Computed values

[transition-state theory on PBE0-D3(BJ)] gas-phase reaction NiHCl → Ni + HCl (remark: not checked against measurements; the saddle lies below the separated products; a ground state's spin is unsure): log10[k∞(200 °C)/s⁻¹] = -4.4, log10[k∞(300 °C)/s⁻¹] = -1.2, log10[k∞(400 °C)/s⁻¹] = 0.9
[transition-state theory on ωB97M-V//PBE0-D3(BJ)] gas-phase reaction Si(NEtMe)4 → Si(NHMe)(NEtMe)3 + C2H4 (remark: not checked against measurements): log10[k∞(200 °C)/s⁻¹] = -18.8, log10[k∞(300 °C)/s⁻¹] = -13.3, log10[k∞(400 °C)/s⁻¹] = -9.3
[transition-state theory on CCSD(T)//PBE0-D3(BJ)] gas-phase reaction SiCl3(OtBu) → SiCl3(OH) + Me2C=CH2 (remark: not checked against measurements): log10[k∞(200 °C)/s⁻¹] = -8.6, log10[k∞(300 °C)/s⁻¹] = -4.6, log10[k∞(400 °C)/s⁻¹] = -1.8
[transition-state theory on ωB97M(2)//PBE0-D3(BJ)] gas-phase reaction GeH3(OiPr) → GeH2 + iPrOH (remark: not checked against measurements): log10[k∞(200 °C)/s⁻¹] = -12.9, log10[k∞(300 °C)/s⁻¹] = -8.3, log10[k∞(400 °C)/s⁻¹] = -5.1
[transition-state theory on PBE0-D3(BJ)] gas-phase reaction S(OEt)2 → SH(OEt) + MeCHO (remark: not checked against measurements): log10[k∞(200 °C)/s⁻¹] = -9.5, log10[k∞(300 °C)/s⁻¹] = -5.5, log10[k∞(400 °C)/s⁻¹] = -2.7
[transition-state theory on ωB97M(2)//ωB97M-V] the gas-phase reaction Pb(OEt)4 → Pb(OH)(OEt)3 + C2H4 (remark: not checked against measurements): log10[k∞(200 °C)/s⁻¹] = -13.0, log10[k∞(300 °C)/s⁻¹] = -8.3, log10[k∞(400 °C)/s⁻¹] = -4.9
[transition-state theory on ωB97M-V//PBE0-D3(BJ)] gas-phase reaction In(NMe2) → InH + MeN=CH2 (remark: not checked against measurements; the saddle lies below the separated products): log10[k∞(200 °C)/s⁻¹] = -1.2, log10[k∞(300 °C)/s⁻¹] = 1.5, log10[k∞(400 °C)/s⁻¹] = 3.3
[transition-state theory on ωB97M-V//PBE0-D3(BJ)] the gas-phase reaction SiMe2(OMe)2 → SiHMe2(OMe) + HCHO (remark: not checked against measurements): log10[k∞(200 °C)/s⁻¹] = -20.6, log10[k∞(300 °C)/s⁻¹] = -14.7, log10[k∞(400 °C)/s⁻¹] = -10.6